First-principles data

Bi segregated at the Σ5 (310)[001] symmetric tilt grain boundary in bcc Mo, one solute atom per 0.78 nm²
functional: RPBE
remark: only its sign in r2SCAN was checked against measurements
Rice-Wang change in the work of separation per solute atom (negative if embrittling) (solute at its most stable site on either fracture surface): -3.26 eV

Mg at the [1$\bar{2}$10](20$\bar{2}$1) STGB in hcp Ru (tilt axis [1$\bar{2}$10], boundary plane (20$\bar{2}$1)), one solute atom per 0.72 nm²
functional: RPBE
remark: only its sign in r2SCAN was checked against measurements
Rice-Wang change in the work of separation per solute atom (negative if embrittling) (solute at its most stable site on either fracture surface): -0.83 eV